Q: What does r2SCAN meta-GGA give for Ba3Br4Cl2 (P1)?
A: The ΔH_f is -2.7 eV atom⁻¹.

Q: What does PBEsol+DMFT at 600 K with a fixed double counting give for WRu5Si4 (R-3m) (double counting: fixed, bands: pbesol, kelvin: 600)?
A: The share of the density of states projected onto magnetic ions at the poorer gap edge in dynamical mean-field theory (0 if there is no gap or a wide band sets it) is 0.00 %.